First-principles data

| formula | symmetry | theory | result |
|---|---|---|---|
| monoclinic AuBr4Rb | P21/c | r2SCAN+SOC | hole-band spin splitting 0.00 meV; valence-band spin-splitting coefficient α 0.00 eV Å; conduction-band spin splitting 0.00 meV; linear spin-splitting coefficient of the conduction band 0.00 eV Å |
| tetragonal Cs2IN3 | P4/mbm | r2SCAN+SOC | hole-band spin splitting 0.00 meV; valence-band spin-splitting coefficient α 0.00 eV Å; conduction-band spin splitting 0.00 meV; linear spin-splitting coefficient of the conduction band 0.00 eV Å |
| rhombohedral Fe8GeSi3Ti4 | R-3m | r2SCAN+SOC | hole-band spin splitting 0.00 meV; valence-band spin-splitting coefficient α 0.00 eV Å; conduction-band spin splitting 0.00 meV; linear spin-splitting coefficient of the conduction band 0.00 eV Å |
| C17H12N2O | P-1 | r2SCAN+SOC | hole-band spin splitting 0.00 meV; valence-band spin-splitting coefficient α 0.00 eV Å; conduction-band spin splitting 0.00 meV; linear spin-splitting coefficient of the conduction band 0.00 eV Å |
| monoclinic F4HK5 | C2/m | r2SCAN+SOC | hole-band spin splitting 0.00 meV; valence-band spin-splitting coefficient α 0.00 eV Å; conduction-band spin splitting 0.00 meV; linear spin-splitting coefficient of the conduction band 0.00 eV Å |
| triclinic C17H16AgClN2 | P-1 | r2SCAN+SOC | hole-band spin splitting 0.00 meV; valence-band spin-splitting coefficient α 0.00 eV Å; conduction-band spin splitting 0.00 meV; linear spin-splitting coefficient of the conduction band 0.00 eV Å |
| trigonal Cl9Cs3Sn2Sr | P-3m1 | r2SCAN+SOC | hole-band spin splitting 0.00 meV; valence-band spin-splitting coefficient α 0.00 eV Å; spin-orbit split-off energy of the conduction band 0.45 eV; conduction-band spin splitting 0.00 meV; linear spin-splitting coefficient of the conduction band 0.00 eV Å |
| orthorhombic Ba2MgSe5Zr | Cmc21 | r2SCAN+SOC | hole-band spin splitting 5 meV; valence-band spin-splitting coefficient α 0.17 eV Å; conduction-band spin splitting 0.00 meV |
| monoclinic HRbSe | P21/m | r2SCAN+SOC | hole-band spin splitting 0.00 meV; valence-band spin-splitting coefficient α 0.00 eV Å; conduction-band spin splitting 0.00 meV; linear spin-splitting coefficient of the conduction band 0.00 eV Å |
| C11H15Cl2NO2 | P21 | r2SCAN+SOC | hole-band spin splitting 0.00 meV; conduction-band spin splitting 0.00 meV |
| C7H7Br | P21 | r2SCAN+SOC | hole-band spin splitting 0.00 meV; conduction-band spin splitting 0.00 meV |
| trigonal S2TeTl6 | P31m | r2SCAN+SOC | hole-band spin splitting 72 meV; valence-band spin-splitting coefficient α 0.92 eV Å; conduction-band spin splitting 94 meV |